[r²SCAN+rVV10 with HSE06 band edges] Al2InSb3 in No. 9, Sb_i, growth conditions most conducive to defect formation (remark: further charges may be stable): formation energy with the Fermi level at midgap = 3.18 eV
[r2SCAN] Lu6Ge4O17 in No. 13, (10-1)-oriented surface, outermost layer O (out of LuO3), subsurface O, Ge, Lu, 2 O, LuO2 (out of LuO3) and LuO, from the bulk band edges: electron affinity χ = 3.07 eV